First-principles data

| Compound | Case | Theory | Remark | Result |
|---|---|---|---|---|
| amorphous InGaZnO4 of low density (4.75 g/cm³) | O atom (bonded to 2 Ga and 1 Zn; 2.55 Å from the defect) at an O vacancy holding two H (charge 0; as two H on metals; the missing O was bonded to 2 In, 1 Ga and 1 Zn; nearest metals In at 2.0 Å, Ga at 2.3 Å, In at 2.5 Å, Zn at 2.5 Å and Zn at 3.4 Å) | HSE06 on r²SCAN geometries | such values missed their lab check; a learned potential made the glass | NQCC C_Q for ¹⁷O 5.23 MHz |
| amorphous Ga-Zn-O with Ga:Zn = 1:5 | O atom (bonded to 4 Zn; 3.45 Å from the defect) at an O vacancy (charge +2; the missing O was bonded to 4 Zn; nearest metals Zn at 2.3 Å, Zn at 2.7 Å, Zn at 2.8 Å, Zn at 3.4 Å and Zn at 3.7 Å) | LAK on r²SCAN geometries | such values missed their lab check; a learned potential made the glass; the sign means little, as η is near 1 | NQCC C_Q for ¹⁷O -1.83 MHz |
| amorphous In-Ga-O with In:Ga = 2:1 | O atom (bonded to 3 In at 2.02 to 2.14 Å), undefected host, quenched structure no. 1 | r²SCAN | such values missed their lab check; a learned potential made the glass | NQCC C_Q for ¹⁷O 3.32 MHz; EFG tensor asymmetry 0.22 |
| amorphous Ga2O3 (a-Ga2O3) | O atom (bonded to 3 Ga; 2.54 Å from the defect) at an O vacancy (charge +2; the missing O was bonded to 3 Ga; nearest metals Ga at 1.7 Å, Ga at 2.0 Å, Ga at 2.0 Å, Ga at 3.0 Å and Ga at 3.5 Å) | LAK on r²SCAN geometries | such values missed their lab check; a learned potential made the glass; includes a lasting rearrangement of the glass | NQCC C_Q for ¹⁷O 5.88 MHz |
| amorphous In-Ga-Zn-O (In:Ga:Zn = 2:1:2) | O atom (bonded to 2 In and 2 Zn; 2.64 Å from the defect) at an O vacancy (charge +2; the missing O was bonded to 3 In; nearest metals In at 2.2 Å, In at 2.9 Å, In at 3.0 Å, Zn at 3.1 Å and Ga at 3.6 Å) | HSE06 on r²SCAN geometries | such values missed their lab check; a learned potential made the glass | NQCC C_Q for ¹⁷O 3.13 MHz |
| amorphous In-Zn-O with In:Zn = 1:1 | O atom (bonded to 3 In and 1 Zn at 1.98 to 2.28 Å), undefected host, quenched structure no. 1 | LAK on r²SCAN geometries | such values missed their lab check; a learned potential made the glass | NQCC C_Q for ¹⁷O 1.60 MHz |
| amorphous In-Ga-Zn-O (In:Ga:Zn = 10:1:1) | O atom (of a hydroxyl; neighbours Ga at 1.99 Å (which has 5 O), In at 2.23 Å (4 O), In at 2.33 Å (6 O); H at 1.033 Å; 1.03 Å from the defect) at an O vacancy holding two H (charge +2; as one H on metal and a hydroxyl; the missing O was bonded to 3 In and 1 Zn; nearest metals In at 1.9 Å, In at 2.3 Å, Zn at 2.6 Å, In at 2.8 Å and In at 3.4 Å) | LAK on r²SCAN geometries | such values missed their lab check; a learned potential made the glass; the sign means little, as η is near 1 | NQCC C_Q for ¹⁷O -2.51 MHz; EFG tensor asymmetry 0.98 |
| amorphous In-Ga oxide (In:Ga = 3:1) | O atom (bonded to 4 In; 3.76 Å from the defect) at interstitial H (charge -1; as H on metal; nearest metals In at 1.7 Å, Ga at 2.3 Å, In at 3.0 Å, Ga at 3.2 Å and Ga at 3.2 Å) | r²SCAN | such values missed their lab check; a learned potential made the glass; the structure isn't a minimum in HSE06; usually not the lowest form at this charge; includes a lasting rearrangement of the glass | NQCC C_Q for ¹⁷O -1.52 MHz; EFG tensor asymmetry 0.75 |
| amorphous Ga-Zn-O with Ga:Zn = 2:1 | O atom (bonded to 1 Ga and 2 Zn at 1.82 to 1.96 Å), undefected host, quenched structure no. 2 | LAK on r²SCAN geometries | such values missed their lab check; a learned potential made the glass | NQCC C_Q for ¹⁷O 5.64 MHz |
| amorphous In-Ga-Zn-O (In:Ga:Zn = 2:1:1) | O atom (bonded to 3 In and 1 Zn; to 2 In and 1 Zn without the defect; 3.70 Å from the defect) at an O vacancy (charge +2; the missing O was bonded to 1 In, 1 Ga and 1 Zn; nearest metals Ga at 2.1 Å, Zn at 2.1 Å, In at 2.3 Å, In at 3.7 Å and In at 3.8 Å) | HSE06 on r²SCAN geometries | such values missed their lab check; a learned potential made the glass | NQCC C_Q for ¹⁷O 5.11 MHz |
| amorphous In-Ga-Zn-O (In:Ga:Zn = 3:1:2) | O atom (bonded to 2 In and 1 Ga; 3.25 Å from the defect) at interstitial H (charge +1; as a hydroxyl; nearest metals Zn at 2.4 Å, In at 2.5 Å, Ga at 2.6 Å, Ga at 2.9 Å and In at 2.9 Å) | r²SCAN | such values missed their lab check; a learned potential made the glass; includes a lasting rearrangement of the glass | NQCC C_Q for ¹⁷O 4.86 MHz; EFG tensor asymmetry 0.45 |
| amorphous In-Ga-Zn oxide (In:Ga:Zn = 4:2:3) | O atom (bonded to 4 In; 3.14 Å from the defect) at an O vacancy (charge 0; the missing O was bonded to 1 In, 1 Ga and 1 Zn; nearest metals In at 1.4 Å, Zn at 1.9 Å, Zn at 2.7 Å, Ga at 3.1 Å and In at 3.4 Å) | HSE06 on r²SCAN geometries | such values missed their lab check; a learned potential made the glass | NQCC C_Q for ¹⁷O 1.80 MHz |
| amorphous In-Ga-Zn-O (In:Ga:Zn = 5:1:3) | O atom (bonded to 2 In and 1 Zn; 3.50 Å from the defect) at interstitial H (charge -1; as a hydroxyl; nearest metals Zn at 2.7 Å, In at 2.8 Å, In at 2.8 Å, In at 2.8 Å and Zn at 2.9 Å) | HSE06 on r²SCAN geometries | such values missed their lab check; a learned potential made the glass; it may ionize in a larger cell; metals trap two of the electrons, and in HSE06 such forms are almost never as stable as charge +1; includes a lasting rearrangement of the glass | NQCC C_Q for ¹⁷O 5.40 MHz |
| amorphous In-Zn-O with In:Zn = 1:5 | O atom (bonded to 4 Zn; 2.79 Å from the defect) at interstitial H (charge -1; as H on metal; nearest metals Zn at 1.7 Å, Zn at 1.9 Å, Zn at 2.3 Å, Zn at 2.6 Å and Zn at 3.1 Å) | r²SCAN | such values missed their lab check; a learned potential made the glass; usually not the lowest form at this charge | NQCC C_Q for ¹⁷O 2.68 MHz; EFG tensor asymmetry 0.20 |
| amorphous In-Ga-Zn oxide (In:Ga:Zn = 1:3:6) | O atom (of a hydroxyl; neighbours Zn at 1.98 Å (which has 5 O), Ga at 2.02 Å (5 O); H at 0.964 Å; 0.96 Å from the defect) at interstitial H (charge -1; as a hydroxyl; nearest metals Zn at 2.5 Å, Ga at 2.5 Å, In at 2.6 Å, Zn at 2.6 Å and Zn at 2.9 Å) | LAK on r²SCAN geometries | such values missed their lab check; a learned potential made the glass; metals trap two of the electrons, and in HSE06 such forms are almost never as stable as charge +1; includes a lasting rearrangement of the glass; the sign means little, as η is near 1 | NQCC C_Q for ¹⁷O -7.21 MHz; EFG tensor asymmetry 0.91 |
| amorphous Ga-Zn-O with Ga:Zn = 1:1 | O atom (bonded to 2 Ga and 1 Zn at 1.84 to 2.02 Å), undefected host, quenched structure no. 2 | r²SCAN with semicore states | such values missed their lab check; a learned potential made the glass | NQCC C_Q for ¹⁷O 5.34 MHz |